Computed values

Rh (space group Fm-3m), (401) surface, unreconstructed, vicinal to (100)
functional: r²SCAN+rVV10 on rescaled PBEsol geometries
remark: not checked against measurements
surface energy: 3.17 J m⁻²